Calculations on Ta at the Σ3 (111)[1-10] symmetric tilt grain boundary in fcc Rh (substituting for Rh on the boundary plane, one solute atom per 0.75 nm²) with r2SCAN (remark: this method missed its lab check) yield an E_seg relative to a substitutional site in bulk Rh (negative if bound) of 0.00 eV.